DFT results

formula & symmetry & system & theory & remark & result \\
\hline
SrCa2Co3N3 & Cmmm & temperature: 300 & Boltzmann equation in r²SCAN & without scattering by spins & mean lattice thermal conductivity at 300 K by the Boltzmann equation in r2SCAN 26.74 W/(m K); lattice thermal conductivity in r2SCAN at 300 K in the worst direction 6.36 W/(m K); ratio of the lattice thermal conductivity in r2SCAN at 300 K in the best direction to that in the worst 10.1 \\
TaHf2 & P-3m1 & - & DFT-r2SCAN & - & shear modulus 30 GPa; Young's modulus 83 GPa \\